Simulation summary

Within r2SCAN+rVV10, graphite (C) (space group P63/mmc) is found to have an elastic modulus c11 of 1106 GPa, an elastic modulus c12 of 191 GPa, an elastic modulus c13 of -4.5 GPa, an elastic modulus c33 of 41.5 GPa and an elastic modulus c44 of 4.3 GPa. As measured, it has a C11 of 1060 GPa (graphite, velocity of sound), a C12 of 180 GPa (graphite, single crystal, 293 K), a C13 of 15 GPa (graphite, 298 K, highly ordered pyrolytic graphite, in air), a C33 of 36.6 GPa (graphite, X-ray c-axis compression) and a C44 of 4 GPa (graphite, velocity of sound).

Within r2SCAN meta-GGA, BaSbO(BO3) (space group Pnma) is found to have an elastic modulus c11 of 71.3 GPa, an elastic modulus c12 of 17.7 GPa, an elastic modulus c13 of 36.8 GPa, an elastic modulus c22 of 197 GPa, an elastic modulus c23 of 23.7 GPa and an elastic modulus c33 of 88.4 GPa.